clean Al(100) surface after addition of 3.1 F/nm², recoil ejection of F from the surface, fluorine at the very top of the slab, attached through 1 F–Al bond, recoiling perpendicularly outward, 0 K, 1.27 nm² cell by r2SCAN molecular dynamics (remark: this method missed its lab check on differences between elements' cohesive energies; from the kinematics of one elastic head-on hit from behind, so not a sputtering threshold) => E_min for He ions to deliver the threshold recoil 14.0 eV, E_min for Ne ions to deliver the threshold recoil 8.04 eV, E_min for Ar ions to deliver the threshold recoil 9.19 eV, E_min for Kr ions to deliver the threshold recoil 13.3 eV, E_min for Xe ions to deliver the threshold recoil 18.2 eV, minimum incident electron energy to transfer the threshold recoil energy 65.4 keV
fluorinated bixbyite In2O3(111), with 3.4 bridging F per nm², recoil ejection of F from the surface, kick along the outward normal to the F atom, which has 3 F-In bonds to the surface and lies 0.32 Å below the highest atom, 1.78 nm² cell at 0 K by r2SCAN molecular dynamics (remark: not checked against measurements; from the kinematics of one elastic head-on hit from behind, so not a sputtering threshold) => E_min for He ions to deliver the threshold recoil 10.4 eV, E_min for Ne ions to deliver the threshold recoil 5.96 eV, E_min for Ar ions to deliver the threshold recoil 6.81 eV, E_min for Kr ions to deliver the threshold recoil 9.87 eV, E_min for Xe ions to deliver the threshold recoil 13.5 eV, minimum incident electron energy to transfer the threshold recoil energy 49.2 keV
graphite(0001), recoil ejection of C from the surface, kick along the outward normal to the C atom, which has 3 C-C bonds to the surface and is outermost, 1.30 nm² cell at 0 K by r2SCAN molecular dynamics (remark: this method missed its lab check on differences between elements' cohesive energies; from the kinematics of one elastic head-on hit from behind, so not a sputtering threshold) => E_min for He ions to deliver the threshold recoil 28.5 eV, E_min for Ne ions to deliver the threshold recoil 22.8 eV, E_min for Ar ions to deliver the threshold recoil 30.0 eV, E_min for Kr ions to deliver the threshold recoil 48.7 eV, E_min for Xe ions to deliver the threshold recoil 69.5 eV, minimum incident electron energy to transfer the threshold recoil energy 106 keV
fluorinated (-111)-oriented surface of monoclinic-phase HfO2 with fluorine at 18.3 atoms per square nanometre, recoil ejection of F from the surface, fluorine at the very top of the slab, attached through 1 F–Hf bond, recoiling perpendicularly outward, 0 K, 1.31 nm² cell by r2SCAN molecular dynamics (remark: not checked against measurements; from the kinematics of one elastic head-on hit from behind, so not a sputtering threshold) => E_min for He ions to deliver the threshold recoil 13.2 eV, E_min for Ne ions to deliver the threshold recoil 7.60 eV, E_min for Ar ions to deliver the threshold recoil 8.69 eV, E_min for Kr ions to deliver the threshold recoil 12.6 eV, E_min for Xe ions to deliver the threshold recoil 17.2 eV, minimum incident electron energy to transfer the threshold recoil energy 62.0 keV
monolayer of MoS2, then modified (added Cl: 2.9 per nm²), recoil ejection of Cl from the surface, kick along the outward normal to the Cl atom, which has 2 Cl-Mo bonds to the surface and lies 4.29 Å below the highest atom, 1.40 nm² cell at 0 K by r2SCAN molecular dynamics (remark: not checked against measurements; it passes close to another atom; from the kinematics of one elastic head-on hit from behind, so not a sputtering threshold) => E_min for He ions to deliver the threshold recoil 12.8 eV, E_min for Ne ions to deliver the threshold recoil 5.04 eV, E_min for Ar ions to deliver the threshold recoil 4.68 eV, E_min for Kr ions to deliver the threshold recoil 5.58 eV, E_min for Xe ions to deliver the threshold recoil 6.97 eV, minimum incident electron energy to transfer the threshold recoil energy 70.5 keV
initially bare Mo(110), then modified (added Br: 1.2 per nm²), recoil ejection of Br from the surface, kick along the outward normal to the Br atom, which has 3 Br-Mo bonds to the surface and is outermost, 0.84 nm² cell at 0 K by r2SCAN molecular dynamics (remark: this method missed its lab check on differences between elements' cohesive energies; from the kinematics of one elastic head-on hit from behind, so not a sputtering threshold) => E_min for He ions to deliver the threshold recoil 23.3 eV, E_min for Ne ions to deliver the threshold recoil 6.57 eV, E_min for Ar ions to deliver the threshold recoil 4.76 eV, E_min for Kr ions to deliver the threshold recoil 4.23 eV, E_min for Xe ions to deliver the threshold recoil 4.50 eV, minimum incident electron energy to transfer the threshold recoil energy 136 keV